Calculated properties

Q: What does r²SCAN give for UTc2 (R-3m)?
A: The degree of current spin polarization (negative when minority-spin dominated) is -21 %, the minimum plasma frequency over all directions is 3.33 eV, the free-carrier plasma frequency along the direction where it is highest is 4.03 eV, the resistivity scaling figure of merit ρ0 × λ is 10.8 10⁻¹⁶ Ω m², the best-axis resistivity scaling figure of merit ρ0 × λ is 9.2 10⁻¹⁶ Ω m² and the ρ0λ along the worst transport axis is 11.8 10⁻¹⁶ Ω m².

Q: What does r²SCAN+rVV10 give for CaNi4As2 (P42/mnm)?
A: The degree of current spin polarization (negative when minority-spin dominated) is 0.0 %, the √⟨v_F²⟩ is 2.68 10⁵ m/s, the minimum plasma frequency over all directions is 2.92 eV, the resistivity scaling figure of merit ρ0 × λ is 15.3 10⁻¹⁶ Ω m², the best-axis resistivity scaling figure of merit ρ0 × λ is 13.3 10⁻¹⁶ Ω m² and the ρ0λ along the worst transport axis is 16.6 10⁻¹⁶ Ω m².

Q: What does r²SCAN+rVV10 give for PtTe (R-3m)?
A: The degree of current spin polarization (negative when minority-spin dominated) is 0.0 %, the √⟨v_F²⟩ is 8.70 10⁵ m/s, the minimum plasma frequency over all directions is 5.00 eV, the resistivity scaling figure of merit ρ0 × λ is 11.5 10⁻¹⁶ Ω m², the best-axis resistivity scaling figure of merit ρ0 × λ is 10.0 10⁻¹⁶ Ω m² and the ρ0λ along the worst transport axis is 16.9 10⁻¹⁶ Ω m².

Q: What does r²SCAN+rVV10 give for HfTaTe (P4/nmm)?
A: The degree of current spin polarization (negative when minority-spin dominated) is 0.0 %, the √⟨v_F²⟩ is 3.91 10⁵ m/s, the minimum plasma frequency over all directions is 1.51 eV, the resistivity scaling figure of merit ρ0 × λ is 21.1 10⁻¹⁶ Ω m², the best-axis resistivity scaling figure of merit ρ0 × λ is 15.4 10⁻¹⁶ Ω m² and the ρ0λ along the worst transport axis is 84.9 10⁻¹⁶ Ω m².

Q: What does r²SCAN give for SrMgGa (P4/nmm)?
A: The degree of current spin polarization (negative when minority-spin dominated) is 0.0 %, the minimum plasma frequency over all directions is 1.84 eV, the free-carrier plasma frequency along the direction where it is highest is 4.56 eV, the resistivity scaling figure of merit ρ0 × λ is 18.6 10⁻¹⁶ Ω m², the best-axis resistivity scaling figure of merit ρ0 × λ is 13.4 10⁻¹⁶ Ω m² and the ρ0λ along the worst transport axis is 79.4 10⁻¹⁶ Ω m².

Task: estimate the r²SCAN result for Hf2SeBr5 (Cm).
Answer: degree of current spin polarization (negative when minority-spin dominated) 0.0 %, minimum plasma frequency over all directions 0.04 eV, maximum ωp along any direction with the r2SCAN meta-GGA 3.40 eV, resistivity scaling figure of merit ρ0 × λ 61.2 10⁻¹⁶ Ω m², best-axis resistivity scaling figure of merit ρ0 × λ 20.4 10⁻¹⁶ Ω m² and √⟨v_F²⟩ 4.69 10⁵ m/s

Q: What does r²SCAN give for C15 LaRu2 (Fd-3m)?
A: The degree of current spin polarization (negative when minority-spin dominated) is -18 %, the minimum plasma frequency over all directions is 3.84 eV, the free-carrier plasma frequency along the direction where it is highest is 3.84 eV, the resistivity scaling figure of merit ρ0 × λ is 13.3 10⁻¹⁶ Ω m², the best-axis resistivity scaling figure of merit ρ0 × λ is 13.3 10⁻¹⁶ Ω m² and the ρ0λ along the worst transport axis is 13.3 10⁻¹⁶ Ω m².

Q: What does r²SCAN give for Y2TaN3 (C2/m)?
A: The degree of current spin polarization (negative when minority-spin dominated) is 0.0 %, the minimum plasma frequency over all directions is 4.41 eV, the free-carrier plasma frequency along the direction where it is highest is 5.26 eV, the resistivity scaling figure of merit ρ0 × λ is 14.2 10⁻¹⁶ Ω m², the best-axis resistivity scaling figure of merit ρ0 × λ is 12.6 10⁻¹⁶ Ω m² and the ρ0λ along the worst transport axis is 16.1 10⁻¹⁶ Ω m².